With DFT (r2SCAN), we obtain for V₃In₂ (R-3m) (under an applied pressure of 2 GPa) a density of electronic states g(E) within roughly 0.2 eV on either side of the Fermi level of 0.758 states/eV per atom. With DFT (LDA), we obtain for HfTiGe (P-62m) (under uniaxial strain of +2% in the [11-20] direction) a density of electronic states g(E) within roughly 0.2 eV on either side of the Fermi level of 0.510 states/eV per atom. Calculations on Hf₃TaSn₂ (P-3m1) (at the lattice parameters of Ti₃TaSn₂) with WC yield a density of electronic states g(E) within roughly 0.2 eV on either side of the Fermi level of 0.487 states/eV per atom. Calculations on Cr₃Pd (Pm-3n) (at the lattice parameters of V₃Pd) with DFT (r2SCAN) (remark: doubtful) yield a density of electronic states g(E) within roughly 0.2 eV on either side of the Fermi level of 0.727 states/eV per atom. Calculations on La6InGa (P-6m2) (at 3 GPa) with hybrid DFT (HSE06) yield a density of electronic states g(E) within roughly 0.2 eV on either side of the Fermi level of 0.875 states/eV per atom. With DFT (r2SCAN), we obtain for Hf₆VSb₂ (P-62m) (under an applied pressure of 1.5 GPa) a density of electronic states g(E) within roughly 0.2 eV on either side of the Fermi level of 0.726 states/eV per atom. With hybrid DFT (HSE06), we obtain for Pt₂Ag₃ (I4/mmm) a density of electronic states g(E) within roughly 0.2 eV on either side of the Fermi level of 0.306 states/eV per atom, a Voigt–Reuss–Hill shear modulus of 43.99 GPa, a Hill Young's modulus E_H of 119.8 GPa, an elastic stiffness c11 of 243.6 GPa, an elastic stiffness c12 of 81.39 GPa and an elastic stiffness c13 of 118.7 GPa. With DFT (r2SCAN), we obtain for Ta2FeIr3 (Cmmm) a density of electronic states g(E) within roughly 0.2 eV on either side of the Fermi level of 0.408 states/eV per atom, a Voigt–Reuss–Hill shear modulus of 143.6 GPa, a Hill Young's modulus E_H of 373.4 GPa, a VRH Poisson's ratio of 0.300, a polycrystalline longitudinal sound velocity of 5.167 km/s and a transverse wave speed c_T in a polycrystalline solid of 2.761 km/s.